Calculated properties

ordered RbBaAs0.5Sb0.5 in P4mm by TASK (remark: doubtful) => me* 0.99 m_0
Ga2Al2BN5 in R3m by r²SCAN-L => me* 0.30 m_0
BeCdZn2Te4 in R3m by r²SCAN+D3(BJ)-ATM+SOC => me* 0.13 m_0
Sr3Mg2CoO6 in C2 by SCAN+rVV10 => me* 0.55 m_0
ordered Mg0.5Hg0.5S in Cm by DFT (r2SCAN) => me* 0.19 m_0
half-Heusler NbIrGe in F-43m by optB88-vdW => me* 0.22 m_0
Ga2TeSSe in Cc by vdW-DF3-opt2 => me* 0.36 m_0
TlGaF4 in P4/mmm by TASK (remark: doubtful) => me* 0.65 m_0
ordered Sr0.5Ca0.5WO4 in I-4 by SCAN+rVV10 (remark: doubtful) => me* 3.57 m_0
strontium metaphosphate (SrP2O6) in C2/m by PBEsol+U => me* 0.48 m_0
Ba2SrB2O6 in R-3m by DFT-LDA => me* 0.53 m_0
ordered Al2Se0.5S2.5 in Cm by rVV10 (remark: doubtful) => me* 0.40 m_0
titanium orthosilicate (TiSiO4) in I41md by DFT (PBEsol) => me* 1.87 m_0
ordered Mg0.25Cd0.75S0.5Te0.25Se0.25 in Cm by DFT (r2SCAN) => me* 0.16 m_0
ordered InAs0.25P0.75 in Cm by DFT (PBEsol) => me* 0.03 m_0
ZnPtO3 in R3c by DFT (PBEsol) => me* 1.10 m_0